Calculated properties

compound; space group; functional; density of states within about 0.2 eV of the Fermi level [states/eV per atom]; spin polarisation near the Fermi level [%]; largest spin moment on one atom [μB]
hexagonal CePt5; P6/mmm; WC; 1.678; 46.56; 0.416